The (100) surface of Hf3Si2 (space group P4/mbm) (7.0 Å film) was studied in HSE06 hybrid DFT (remark: doubtful: it includes the strain energy of another functional's geometry), where its surface energy equals 2.52 J/m2. Within BEEF-vdW, a (110) slab of tetragonal Sc-Ir-Al compound Sc2IrAl (space group P4/mmm, no. 123) (9.3 Å slab) is found to have a surface energy of 1.48 J/m2. A (110) slab of monoclinic Cu2HfSe2Te (space group C2/m, no. 12) (3.8 Å slab) was studied in HSE06 hybrid DFT, where its surface energy equals 0.31 J/m2. A (11-20) slab of hexagonal ordered Na0.5Li0.5O (space group P63/mmc, no. 194) (4.9 Å slab) was studied in WC (remark: doubtful: it includes the strain energy of another functional's geometry), where its surface energy equals 0.88 J/m2. The (100) surface of Zr4N5 (space group I4/m) (14.4 Å film) was studied in MS0 (remark: doubtful: it includes the strain energy of another functional's geometry), where its surface energy equals 1.31 J/m2. A (110) slab of tetragonal Ti-Rh compound TiRh8 (space group I4/mmm, no. 139) (11.4 Å slab) was studied in PET-OMAD-S (machine-learned potential), where its surface energy equals 2.34 J/m2. A (11-20) slab of rhombohedral ordered Ga0.6Al0.4P0.8Sb0.2 (space group R3m, no. 160) (3.9 Å slab) was studied in HISS (remark: doubtful: it includes the strain energy of another functional's geometry), where its surface energy equals 0.64 J/m2. A (010) slab of monoclinic scandium hafnium carbide ScHf5C6 (space group C2/m, no. 12) (9.8 Å slab) was studied in optB88-vdW (remark: doubtful: it includes the strain energy of another functional's geometry), where its surface energy equals 3.76 J/m2. Within PET-OMat-S+D3(BJ) (machine-learned potential), a (001) slab of monoclinic GdS2 (gadolinium disulfide) (space group P21/c, no. 14) (15.5 Å slab) is found to have a surface energy of 1.14 J/m2. A (11-20) slab of hexagonal Nb4B2SnS (space group P-6m2, no. 187) (6.6 Å slab) was studied in r2SCAN meta-GGA, where its surface energy equals 2.51 J/m2. Within r2SCAN+SOC, a (10-10) slab of hexagonal zirconium copper arsenide Zr6CuAs2 (space group P-62m, no. 189) (12.8 Å slab) (remark: doubtful: it includes the strain energy of another functional's geometry) is found to have a surface energy of 1.69 J/m2. In the lab, Zr (α (hcp), P63/mmc) shows a mean surface energy of 1.9 J/m². A (110) slab of face-centered cubic zirconium (4.7 Å slab) was studied in r2SCAN meta-GGA, where its surface energy equals 1.72 J/m2. The (110) surface of TiNbWAl (space group F-43m) (11.2 Å film) was studied in DFT (PBEsol), where its surface energy equals 2.35 J/m2. A (10-10) slab of hexagonal Au-In compound AuIn (space group P63/mmc, no. 194) (7.4 Å slab) was studied in HISS+SOC (remark: doubtful: it includes the strain energy of another functional's geometry), where its surface energy equals 0.68 J/m2. Within TM, the (110) surface of ScNi (space group Pm-3m) (4.4 Å film) (remark: doubtful: it includes the strain energy of another functional's geometry) is found to have a surface energy of 1.58 J/m2. Within LDA+U, a (0001) slab of beta-plutonium sesquioxide (11.7 Å slab) (remark: doubtful: it includes the strain energy of another functional's geometry) is found to have a surface energy of 1.20 J/m2.